First-principles data

r2SCAN+rVV10 predicts that H2S adsorbed on α-quartz SiO2(0001) with 9.7 F per nm² (coverage 0.70 per nm², intact) has a net QTAIM charge of the adsorbate of 0.04 e and a vacuum energy level shift on adsorption of -0.04 eV.